Calculated properties

With HSE06 on r²SCAN+rVV10 geometries, we obtain for P42/nmc-phase HfO2 whose cation sites are 6.25% Y and whose O sites are 1.56% vacant, the vacancies compensating the dopant (clamped to the polar phase's (001) plane at -1% biaxial strain, in its own lowest orientation, one quasi-random Hf30Y2O63 cell) (remark: not checked against measurements) a computed E_gap (counting any defect levels) of 6.0 eV.
With PBE0-D3(BJ)/SMD//B3LYP-D4, we obtain for the aqueous cleavage of the Si-C bond of Si(OH)3-CH2SiH3 (a cluster model of SiC or SiCO) by OH⁻ (2 further explicit waters, etchant at 1 mol/L, associative path) (remark: this method missed its lab check) a largest free energy barrier at 25 °C measured from the reactants or any preceding minimum of 101.6 kJ mol⁻¹ and a log10 of the reaction rate per bond in 1/s from the Eyring equation at 25 °C with 1 M etchant of -5.0.
Calculations on the etch step (*Ge)2(*GeH)SiF + HF(g) → (*Ge)2SiF2 + *GeH2 (HF breaking the Si-Ge dimer bond; Ge in place of three of the site's Si neighbours) on H-terminated Si(100)-(2×1), one H per dimer atom (1.18 nm² cell) with transition-state theory on HSE06-D3(BJ)//r²SCAN+rVV10 (remark: r2SCAN+rVV10 missed its lab check on barriers) yield a log10 of the rate of passing over the activation barrier in s⁻¹ per available site, gas reactant at 1 Torr, 25 °C of -16.1, a log10 of the rate of passing over the activation barrier in s⁻¹ per available site, gas reactant at 1 Torr, 250 °C of -7.8, a log10 of the rate of passing over the activation barrier in s⁻¹ per available site, gas reactant at 1 Torr, 600 °C of -3.3, a log10 of the rate constant (s⁻¹) from the adsorbed state at 25 °C of -10.5 and a log10 of the rate constant (s⁻¹) from the adsorbed state at 250 °C of -0.7.
With rev-vdW-DF2//r²SCAN+rVV10, we obtain for the reaction Mo(cht)(CO)3 → Mo(cht)(CO)2* + CO (Mo(cht)(CO)3 = tricarbonyl(cycloheptatriene)molybdenum) on methylated amorphous SiO2 (a model of SiOCH), with 2.8 Si-CH3 and 1.4 OH per nm² (1.45 nm² cell) (remark: r2SCAN+rVV10 missed its lab check on barriers; one patch of a glass that a learned potential made; the slab may have a lower form) an activation barrier from the adsorbed state of 1.76 eV and a transition-state energy relative to the separated reactants of 1.03 eV.
With TASK on r²SCAN+rVV10 geometries, we obtain for a shorted MIM capacitor with a wurtzite AlN(0001) dielectric and Ag(111) electrodes (8 cation planes thick, fcc Ag strained to fit the film, abrupt single-domain model) (remark: the same calculation in r2SCAN+rVV10 missed its lab check; the electrode is strained by up to 5.3%; an electrode reconstructed; includes any change in the interface's bonding) a switching-induced shift of the electron injection barrier (P away from minus toward the electrode) of 1.47 eV.
With RPBE, we obtain for fcc Cu Σ11 (332)[1-10] symmetric tilt grain boundary containing O solute (one solute atom per 1.20 nm²) (remark: the same calculation in r2SCAN missed its lab check) a solute binding energy at the most stable site relative to an interstitial site in bulk Cu, negative if bound of -0.84 eV.
Calculations on Co(0001) with adsorbed HI and no other surface species or termination layer (coverage 1.19 per nm², intact) with rev-vdW-DF2 (remark: the same calculation in r2SCAN+rVV10 missed its lab check; at best metastable, as a reacted form is lower in r2SCAN+rVV10) yield an adsorption energy (negative if bound) of -0.59 eV.
With PBE0-D3(BJ)//ωB97X-D3(BJ), we obtain for the gas-phase dissociative electron attachment e⁻ + SiH2(NiPr2) → SiH(NiPr2) + H⁻ (remark: not checked against measurements) a thermochemical threshold Eth(0 K) of 1.62 eV.
With r2SCAN, we obtain for wurtzite AlN with Ga on 50% of the cation sites (stress-free, one quasi-random Al24Ga24N48 cell) (remark: the same calculation in r2SCAN+rVV10 missed its lab check) an ordinary component of the high-frequency dielectric tensor, E ⊥ c of 4.72 and an electronic dielectric constant along [0001] of 4.89.
With ωB97X-D3(BJ), we obtain for the homogeneous gas-phase protolytic reaction between ZrCl4 and CH3OH producing Zr(CH3O)Cl3 and HCl a Zr-O bond length in the first product (bond formed by the reaction) of 1.87 Å, a Mayer bond order of the first product's new zirconium–oxygen bond of 1.06, a Hirshfeld charge of Zr in the first product of 0.69 e, a distance between the newly bonded H and Cl atoms in the second product of 1.28 Å and a Mayer bond order of the new H-Cl bond in the second product of 0.99.
Calculations on trimethoxy(propyl)silane adsorbed on Mo native oxide, modeled as a-MoO3 with 4.1 OH/nm² (1.46 nm² cell) with r²SCAN+rVV10 (remark: not checked against measurements; one patch of a glass that a learned potential made) yield an adsorption energy for molecular (undissociated) adsorption, negative if favourable of -1.10 eV.
Calculations on S substituting for Sc at the Σ3 (112)[1-10] symmetric tilt grain boundary in L12 Al3Sc (0.61 solute atoms per nm²) with RPBE (remark: not checked against measurements) yield an E_seg at the most stable site vs. the same site type in bulk Al3Sc (negative if bound) of -1.68 eV.